Computed values

With r2SCAN on r2SCAN+rVV10 geometries, we obtain for a surface Mo atom (bonded to 2 O and 10 Mo, and to C of the adsorbate; 1.0 Å below the adsorbate-free surface's top heavy atom) beside reacted AlEt3 (split into C4H10Al (on O) and C2H5 (on Mo)) on Mo(110) with one threefold-site O atom per two top-layer Mo atoms (2×1 periodicity) (surface coverage 0.89 nm⁻²) (remark: other products may be lower) a ground-state Bader charge of Mo of 0.70 e and a Bader charge on core-ionised Mo, counting the hole's positive charge of 0.24 e.